Computed values

| Compound | Theory | Remark | Result |
|---|---|---|---|
| Sb on Se's site in free-standing monolayer 2H-WSe2 | HSE06 | not checked against measurements | neutral formation energy referenced to solid Sb and solid Se 2.42 eV |
| Ru substituting for S in free-standing monolayer 2H-MoS2 | rev-vdW-DF2 | a lower bound, as the guest's own compounds aren't counted; not checked against measurements | zero-charge defect formation energy, molybdenum-rich growth conditions, bulk hcp Ru as reference phase 3.67 eV; zero-charge defect formation energy, sulfur-rich growth conditions, bulk hcp Ru as reference phase 5.01 eV |
| Mo on Se's site beside a vacancy of Se across the layer in free-standing monolayer 2H-MoSe2 | rev-vdW-DF2 | not checked against measurements | formation energy when neutral (from bcc Mo and solid Se) 7.08 eV; neutral defect formation energy (Mo-rich) 5.23 eV; neutral defect formation energy (Se-rich) 8.93 eV |
| an adatom of B on free-standing monolayer h-BN | r2SCAN+rVV10 | not checked against measurements | E_form of the neutral defect relative to bulk α-B 5.63 eV; neutral defect formation energy (B-rich) 5.63 eV; neutral defect formation energy (N-rich) 8.32 eV |